Simulation summary

DFT-PBEsol gives mercury on the indium site (HgIn) (site 1 of 3) in orthorhombic La2RhIn8 (Cmmm) (1 in 24) a substitution energy of 0.0 eV.
DFT (r2SCAN) gives the (110) facet of monoclinic SrV3O8 (C2/m) (14.0 Å film) an ionization energy of 5.2 eV.